First-principles data

compound & space group & system & method & remark & result \\
\hline
monoclinic MgZn5SSe5 & Cm, #8 & neutral Se vacancy (site 5 of 5), pure-element reservoirs, 36-atom supercell & DFT (PBEsol) & - & ΔE_f 3.59 eV \\
Cu2Au2In5Sn3 & Fmm2 & - & BEEF-vdW & doubtful: it includes the strain energy of another functional's geometry & formation enthalpy -0.03 eV/atom \\
tetragonal CrRu5Al4 & P4/mmm, #123 & (110) facet, 6.3 Å slab & r2SCAN+rVV10 & doubtful: it includes the strain energy of another functional's geometry & surface energy σ 2.79 J m⁻² \\
monoclinic Bi2Sb2STe5 & Cm, #8 & neutral Sb vacancy (site 2 of 2), pure-element reservoirs, 30-atom supercell & rev-vdW-DF2 & - & ΔE_f 1.91 eV \\
cubic VCrMnSi & F-43m, #216 & (110) facet, 6.0 Å slab & PBEsol+DMFT & - & largest lasting magnetic moment of any d shell in the paramagnetic regime 2.303 μB; largest unscreened (instantaneous) d-shell local moment 2.950 μB \\
TiPd8 & I4/mmm & neutral Pd vacancy (next to 10 Pd and 2 Ti), 27-atom cell, Pd-rich & SG4 & doubtful: it includes the strain energy of another functional's geometry & ΔE_f 1.93 eV \\
FePt2Ni & - & thin film exposing the (100) face, t ≈ 9 Å, outermost Fe atoms replaced with Ru & hybrid DFT (HSE06) & - & calculated energy gap 0.00 eV \\
monoclinic Bi2O2Se & C2/c, #15 & - & DFT (PBEsol) & - & calculated energy gap 0.81 eV \\
tetragonal PtPd3Au2 & P4/mmm, #123 & (101) facet, 13.6 Å slab & EAM (force field) & - & surface energy σ 1.64 J m⁻² \\
BaMnCoP2 & I-4m2 & (100) surface, 3.8 Å film & DFT (r2SCAN) & - & work function Φ 3.82 eV \\
monoclinic TiTa2W2Mo4 & C2/m, #12 & - & EAM (force field) & without LO-TO splitting & top zone-centre optical mode 271 cm^-1 \\
rhombohedral Mg2FeTaO6 & R3, #146 & substitutional Cl on the O site (site 1 of 2), 16.7% Cl-doped & HISS & not the ground state & calculated E_LUMO − E_HOMO 4.767 eV; total spin moment per cell 4 μB; largest local magnetic moment (spin contribution) 3.512 μB \\
monoclinic Cd2Zn3Se2Te3 & Cm, #8 & (010) facet, 4.3 Å slab & PBEsol+D3 & - & valence band maximum below the vacuum level 5.50 eV \\
orthorhombic Na2PdSe2 & Cmc2_1, #36 & (100) facet, 5.5 Å slab & optB88-vdW & doubtful: it includes the strain energy of another functional's geometry & surface energy σ 0.89 J m⁻² \\
MgHgSi2As4 & I-4 & Se substituting for As, 1 in 20 & DFT (r2SCAN) & - & energy of substitution 0.52 eV \\
monoclinic Hf2STe3 & C2/m, #12 & - & r2SCAN+D3(BJ) & - & lattice parameter along the a axis 17.57 Å; b-axis length 3.889 Å; lattice parameter c 13.41 Å \\
tetragonal BaCu2O2 & I4_1/amd, #141 & substitutional H on the O site, 1 of 12 replaced & DFT (PBEsol) & - & energy of substitution 4.04 eV \\
rhombohedral Hf6NO & R-3, #148 & neutral Hf vacancy, simulation box of 32 atoms & OFR2 & - & average DOS within approximately ±0.4 eV of the Fermi level 0.620 states/eV per atom \\
monoclinic WMoSSe3 & Pm, #6 & 2D sheet, layer count 1 & HSE06@PBE & doubtful & valence band maximum below the vacuum level 5.62 eV \\
tetragonal Y3Ni2Zn & P4/mmm, #123 & (101) facet, 12.9 Å slab & DFT (r2SCAN) & - & average DOS within approximately ±0.2 eV of the Fermi level 0.678 states/eV per atom \\
MgSn5Te6 & C2/m & - & PET-OMAD-S (machine-learned potential) & - & B_0 39 GPa \\
hexagonal Ba2Zn2GeSn & P-6m2, #187 & - & hybrid DFT (HSE06) & - & average DOS within approximately ±0.4 eV of the Fermi level 0.204 states/eV per atom \\
tetragonal MgNbPt2 & P4/mmm, #123 & - & DFT (PBEsol) & - & volume per atom 15.6 Å³/atom \\
Nb2V2C3 & R3m & N substituting for C (site 1 of 3), 1 in 12 & DFT (PBEsol) & - & energy of substitution -1.40 eV \\